First-principles data

## PdNiGe<sub>2</sub> (space group P2<sub>1</sub>/m)
BEEF-vdW results
theoretical band gap E<sub>g</sub>: 0.00 eV

## SnSi<sub>4</sub>O<sub>9</sub> (space group C2), under 4.5 GPa pressure
DFT-HSE06 results
unit-cell edge length a: 6.986 angstrom
lattice parameter b: 10.95 angstrom
c: 4.327 angstrom
density ρ: 4.122 g/cm3
average nearest-neighbor distance: 1.669 angstrom
minimum first-shell distance around O: 1.596 angstrom